Simulation summary

We ran GAM on I substituting for Te (site 2 of 4) in InGa7Te4S4 [P3m1] (1 in 12) (remark: doubtful: it includes the strain energy of another functional's geometry) and found that its substitution energy E_sub is 0.7 eV.
We ran r²SCAN+SOC on a substitutional Ga impurity at the Ge site in Al4 Ge1 Pt3 Sr2 [P-4m2] (1 out of 4) (remark: doubtful: it includes the strain energy of another functional's geometry) and found that its substitution energy E_sub is -0.1 eV.
When a substitutional Zr impurity at the Lu site (site 3 of 4) in Lu4 O9 Sr3 [R3] (1 out of 8) is calculated with WC (remark: doubtful: it includes the strain energy of another functional's geometry), the substitution energy E_sub is 1.2 eV.
We ran DFT-PBEsol on a substitutional Cu impurity at the Ni site (site 1 of 3) in Ag1 Au1 In5 Ni5 [Cm] (1 out of 15) and found that its substitution energy E_sub is 0.3 eV.
When a substitutional Se impurity at the P site in Cu1 P1 S1 [Pnma] (1 out of 8) is calculated with r²SCAN+SOC (remark: doubtful: it includes the strain energy of another functional's geometry), the substitution energy E_sub is 1.2 eV.
When a substitutional P impurity at the O site (site 8 of 8) in Hf1 Nb1 O8 Ti2 [Pmm2] (1 out of 16) is calculated with DFT (LDA) (remark: doubtful: it includes the strain energy of another functional's geometry), the substitution energy E_sub is 6.1 eV.
When a substitutional In impurity at the Si site in Sb1 Si2 Te3 Y6 [P-1] (1 out of 6) is calculated with DFT (r2SCAN), the substitution energy E_sub is 1.3 eV.
We ran TM on a substitutional Ni impurity at the Ir site (next to 6 Ir, 4 Mg and 4 Zr) in Ir3 Mg1 Zr2 [P4/mmm] (1 out of 12) (remark: doubtful: it includes the strain energy of another functional's geometry) and found that its substitution energy E_sub is 0.9 eV.
When a substitutional Sn impurity at the Bi site (site 1 of 2) in Bi1 In1 Ni2 [P-6m2] (1 out of 9) is calculated with hybrid DFT (HSE06) (remark: doubtful: it includes the strain energy of another functional's geometry), the substitution energy E_sub is -0.5 eV.
When a substitutional Al impurity at the Sc site in Ag1 Sc1 Se4 Zr1 [Imma] (1 out of 4) is calculated with hybrid DFT (HSE06), the substitution energy E_sub is 2.8 eV.
We ran DFT-PBEsol on a substitutional Bi impurity at the Sn site (site 1 of 3) in Si5 Sn3 [Pm] (1 out of 12) and found that its substitution energy E_sub is 1.0 eV.
When a substitutional Sb impurity at the Fe site in Fe1 Li2 O4 Si1 [Pmn21] (1 out of 4) is calculated with hybrid DFT (HSE06) (remark: doubtful: it includes the strain energy of another functional's geometry), the substitution energy E_sub is 5.3 eV.